Formula & Symmetry & System & Method & Computed band gap [eV] \\
\hline
In4SnTe5 & I4/mmm & - & r²SCAN & 0.00 \\
tetragonal RbCl$_2$ & I4/mmm, no. 139 & (100) face, 11.2 Å slab & HSE & 3.44 \\